{"formula": "free-standing (101) slab of polar orthorhombic (Pca21) Hf₀.₅Zr₀.₅O₂ with 8 cation layers", "case": "P ∥ c, alternating Hf/Zr planes, 3 HF(ads)/37 Å² on each face", "xc": "r2SCAN+rVV10", "remark": "not checked against measurements; it may have no barrier to the lower form; only metastable", "mean bond length in cation layer 1 (counted from the polarization's positive face) [Å]": 2.085, "mean bond length in cation layer 2 (counted from the polarization's positive face) [Å]": 2.123, "mean bond length in cation layer 3 (counted from the polarization's positive face) [Å]": 2.129, "mean bond length in cation layer 4 (counted from the polarization's positive face) [Å]": 2.124, "mean bond length in cation layer 5 (counted from the polarization's positive face) [Å]": 2.129, "mean bond length in cation layer 6 (counted from the polarization's positive face) [Å]": 2.125}